Mo substituting for Ir in A15 Ti3Ir [Pm-3n] (1 in 8) was studied in vdW-DF, where its N(E) within ~0.4 eV of E_F equals 1.403 states/eV per atom.
The Li_{Al} defect (site 1 of 3) in orthorhombic MnAl₆ (site fraction 1/24) was studied in WC, where its N(E) within ~0.4 eV of E_F equals 0.419 states/eV per atom.
Within PBEsol, the Zn_{Al} defect (next to 3 Ir, 2 Ni and 3 Rh) in IrRhNiAl₃ [P3m1] (site fraction 1/18) is found to have a N(E) within ~0.4 eV of E_F of 0.488 states/eV per atom.
Within HISS, the Si_{B} defect (next to 3 As and 1 P) in B₄NP₂As [Cm] (site fraction 1/16) is found to have a N(E) within ~0.4 eV of E_F of 0.107 states/eV per atom.
Within r2SCAN+rVV10, Nb2MoWSe8 [Pmm2] is found to have a N(E) within ~0.4 eV of E_F of 0.476 states/eV per atom and a ΔE_mix vs. Pmma NbMoSe₄ and Pmma NbWSe₄ of -0.107 meV per atom.
Ca2CuO3 [Immm] was studied in r2SCAN, where its N(E) within ~0.4 eV of E_F equals 0.122 states/eV per atom.
Nb2TiC3 [C2/m] was studied in PBEsol, where its N(E) within ~0.4 eV of E_F equals 0.337 states/eV per atom.
LaAg₃Zn₂ [P6₃/mmc] was studied in r2SCAN+SOC, where its N(E) within ~0.4 eV of E_F equals 0.466 states/eV per atom.
Within rev-vdW-DF2, the Ti_{W} (q = 0) defect (site 1 of 2) in TiWN₂ [P3m1] (32 atoms per supercell) is found to have a N(E) within ~0.4 eV of E_F of 0.549 states/eV per atom.
Within PBEsol, Y2CoAl [P4/mmm] is found to have a N(E) within ~0.4 eV of E_F of 0.609 states/eV per atom, a degree of spin polarisation around E_F of 0.94 % and a maximum local spin moment of 0.869 μB.
Within LDA, the Hᵢ (q = 0) defect in SnMoTe₄ [P6̄m2] (24 atoms per supercell) is found to have a N(E) within ~0.4 eV of E_F of 0.362 states/eV per atom.
Within PBEsol, MgLa₃Bi₅ [P6₃/mcm] is found to have a N(E) within ~0.4 eV of E_F of 0.563 states/eV per atom.
Within HSE06, the Tl_{Sn} defect (next to 1 Ge and 3 Sn) in Sn₅Ge₄Si₃ [Cm] (site fraction 1/15) is found to have a N(E) within ~0.4 eV of E_F of 0.099 states/eV per atom.
TiMo3N4 [P63/mmc] was studied in WC, where its N(E) within ~0.4 eV of E_F equals 0.453 states/eV per atom.
Within OFR2, the Au_{Nb} defect in A15 Nb₃Ge [Pm3̄n] (site fraction 1/24) is found to have a N(E) within ~0.4 eV of E_F of 0.875 states/eV per atom.
Within GFN1-xTB (tight binding), the Te_{S} defect (next to 1 Mo and 2 Nb) in a sheet of NbMoS₂Se₂ (site fraction 1/12) is found to have a N(E) within ~0.4 eV of E_F of 0.616 states/eV per atom.
Within r2SCAN, Mo₅B₂P [I4/mcm] is found to have a N(E) within ~0.4 eV of E_F of 0.614 states/eV per atom, a modulus of rigidity (Hill average) of 132.7 GPa, a VRH Young's modulus of 345.5 GPa, a c11 of 489.3 GPa, a c12 of 178.9 GPa and a c13 of 225.9 GPa.
Within PBEsol, the Ru_{Ge} defect in Sc₅Ge₃ [P6₃/mcm] (site fraction 1/12) is found to have a N(E) within ~0.4 eV of E_F of 0.689 states/eV per atom.
FePd₄Pt₄ [C2/m] was studied in optB86b-vdW, where its N(E) within ~0.4 eV of E_F equals 1.224 states/eV per atom, its degree of spin polarisation around E_F equals -5.56 % and its maximum local spin moment equals 3.176 μB.
Within HSE06, the v_{Si} (q = 0) defect (site 1 of 2) in WTi₂Si₂C₅ [R3m] (40 atoms per supercell) (remark: doubtful: the average over energy may be far from the value at the Fermi level itself, and can even change the other way) is found to have a N(E) within ~0.4 eV of E_F of 0.146 states/eV per atom.
Within HSE06, the v_{La} (q = 0) defect in La₂RhPtP₂ [P3m1] (54 atoms per supercell) is found to have a N(E) within ~0.4 eV of E_F of 0.282 states/eV per atom.
The Cr_{Zr} (q = 0) defect in CrTiZrN₃ [I4mm] (30 atoms per supercell) was studied in v2-sregTM, where its N(E) within ~0.4 eV of E_F equals 0.385 states/eV per atom, its degree of spin polarisation around E_F equals -11.72 %, its total magnetic moment per cell equals 13.09 μB and its maximum local spin moment equals 2.497 μB.
Within HISS, Zr substituting for V in V2Ru3 [I4/mmm] (1 in 10) is found to have a N(E) within ~0.4 eV of E_F of 0.387 states/eV per atom.
Within MS1, the In_{Ag} defect in AgSn₅ [Fmmm] (site fraction 1/4) is found to have a N(E) within ~0.4 eV of E_F of 0.466 states/eV per atom.
Within HSE06, the Va_{V} (q = 0) defect (site 2 of 4) in Hf₃NbV₈ [Cm] (36 atoms per supercell) is found to have a N(E) within ~0.4 eV of E_F of 1.058 states/eV per atom.
The Ca_{Mg} defect in MgMnSn [P4/nmm] (site fraction 1/8) was studied in r2SCAN, where its N(E) within ~0.4 eV of E_F equals 0.426 states/eV per atom, its degree of spin polarisation around E_F equals -23.73 %, its total magnetic moment per cell equals 31.36 μB and its maximum local spin moment equals 4.098 μB.
Within PBEsol, rock-salt ThC [Fm-3m] is found to have a N(E) within ~0.4 eV of E_F of 0.528 states/eV per atom.
The v_{Mg} (q = 0) defect in MgScNi₄ [F4̄3m] (24 atoms per supercell) was studied in PBEsol, where its N(E) within ~0.4 eV of E_F equals 0.859 states/eV per atom.
Within SCAN+rVV10, the v_{Au} (q = 0) defect in AuNiSb [F4̄3m] (24 atoms per supercell) is found to have a N(E) within ~0.4 eV of E_F of 0.572 states/eV per atom.
Within PBEsol, Zr4N3 [Cmmm] is found to have a N(E) within ~0.4 eV of E_F of 0.388 states/eV per atom.
The Li_{Ag} defect (next to 2 Ag and 10 Pt) in Pt₅Ag₃ [Cmmm] (16.7% Li doping) was studied in LDA, where its N(E) within ~0.4 eV of E_F equals 0.852 states/eV per atom.
Within AM05, a neutral O interstitial in CaMo2O4 [Cmcm] (42-atom cell) is found to have a N(E) within ~0.4 eV of E_F of 0.288 states/eV per atom.